Simulation summary

r2SCAN meta-GGA run on Pd at the Σ13 (431)[-111] symmetric tilt grain boundary in fcc Cu, substituting for Cu 1.6 Å from the boundary plane, one solute atom per 0.98 nm² (remark: this method missed its lab check) finished: solute binding energy relative to a substitutional site in bulk Cu, negative if bound = -0.19 eV
RPBE run on Au at the coincidence-site-lattice (CSL) interface of Cu(111) and trigonal Ta₂N(0001) with Ta termination, 0.72 nm² of interface per solute atom, surface cell ratio 13:9, relative rotation 13.9°, residual Ta₂N strain -1.2% / -1.2% (remark: not checked against measurements; an idealized interface, with no sites tried inside the Ta2N) finished: segregation energy at the preferred site with respect to the substitutional position in bulk Cu (negative = exothermic) = -0.22 eV